{"formula": "Nb4Ti", "sg": "I4/m", "case": "P = 6 GPa", "xc": "DFT (LDA)", "D(E) averaged from about 0.2 eV below to about 0.2 eV above EF [states/eV per atom]": 1.569}
{"formula": "chromium diboride", "sg": "R-3m", "case": "+2.4% biaxial (10-10) strain at constant perpendicular cell length", "xc": "LAK", "D(E) averaged from about 0.2 eV below to about 0.2 eV above EF [states/eV per atom]": 0.375}